We ran r2SCAN+rVV10 on a (100) slab of SnS2 (stannic sulfide) [No. 227] and found that its surface energy is 0.52 J/m². When a (100) slab of TmS2 (thulium disulfide) [No. 129] is calculated with r2SCAN+rVV10 (remark: perhaps lowered by a distortion), the surface energy is 0.83 J/m². We ran r2SCAN on a (100) slab of Ga4BiSb3 [No. 215] and found that its surface energy is 0.66 J/m². When a (10-12) slab of SiC (carborundum) [No. 194] is calculated with r2SCAN (remark: may be polar), the surface energy is 2.61 J/m². Measurements on SiC (hexagonal, P63mc) find a mean surface energy of 3 J/m². When a (10-10) slab of Cu2ZnGaSi2P3S3 [No. 144] is calculated with r2SCAN+rVV10 (remark: may be polar), the surface energy is 0.94 J/m². We ran r2SCAN on the (21-30) surface of InN [P63mc] and found that its surface energy is 1.60 J/m². When a (100) slab of Zn2BiSb3 [No. 14] is calculated with r2SCAN, the surface energy is 0.28 J/m². When a (10-10) slab of BaCa2SbN [No. 194] is calculated with r2SCAN, the surface energy is 0.76 J/m². We ran r2SCAN on the (20-1) surface of HfSn3O8 [P2/m] and found that its surface energy is 1.24 J/m². We ran r2SCAN+rVV10 on a (001) slab of ordered K0.5Na0.5GaSb4 [No. 31] and found that its surface energy is 0.50 J/m². We ran r2SCAN on a (101) slab of Al2GeSe [No. 122] (remark: may be polar) and found that its surface energy is 0.87 J/m². We ran r2SCAN on a (100) slab of BaTaO3 [No. 221] and found that its surface energy is 1.31 J/m². We ran r2SCAN on a (01-13) slab of Sr2CaTi3Pd6Sb6 [No. 164] and found that its surface energy is 0.93 J/m². We ran r2SCAN on the (110) surface of SrAg2Si2 [I4/mmm] and found that its surface energy is 1.01 J/m². When a (021) slab of CeMnO3 perovskite [No. 62] is calculated with r2SCAN, the surface energy is 1.21 J/m². We ran r2SCAN on a (111) slab of HfO2 (hafnium(IV) oxide) [No. 61] and found that its surface energy is 1.37 J/m². When the (111) surface of BaLa2O4 [Fd-3m] is calculated with r2SCAN (remark: perhaps lowered by a distortion), the surface energy is 0.87 J/m². We ran r2SCAN on a (0001) slab of Bi2TeSe2 [No. 160] and found that its surface energy is 0.05 J/m². We ran r2SCAN on a (111) slab of ErBiO4 [No. 13] and found that its surface energy is 1.05 J/m². When the (100) surface of ScZrPd6 [Fm-3m] is calculated with r2SCAN, the surface energy is 2.00 J/m². When the (010) surface of Pt2SnO6 [P21/c] is calculated with r2SCAN, the surface energy is 1.85 J/m². We ran r2SCAN on a (110) slab of PdGa2Te4 [No. 87] and found that its surface energy is 0.41 J/m². We ran r2SCAN+rVV10 on the (001) surface of Si6Sb3As [Pm] and found that its surface energy is 0.19 J/m². We ran r2SCAN+rVV10 on a (01-18) slab of Sb2SeS2 [No. 160] and found that its surface energy is 0.26 J/m².